Calculated properties

clean (110) facet of W, reaction [C4H10O3Si]H* + HfCp(NMe2)3 → [C4H10O3Si]Hf(C5H5)(NMe2)2* + HNMe2 (HfCp(NMe2)3 = (cyclopentadienyl)tris(dimethylamido)hafnium) at a full inhibitor layer of butyltrihydroxysilane (bound by Si(nBu)(OH)3 → SiC4H11O3* + ½ H2; 5.4 per nm²), less one molecule per cell,, 1.48 nm² cell by r2SCAN+rVV10 (remark: an unconfirmed saddle; the reference layer relaxed to a lower form) => H–N distance between the reacting atoms in the transition state 1.07 Å, Hf–O distance between the reacting atoms in the transition state 2.95 Å, O–H distance between the reacting atoms in the transition state 1.58 Å, Hf–N distance between the reacting atoms in the transition state 2.26 Å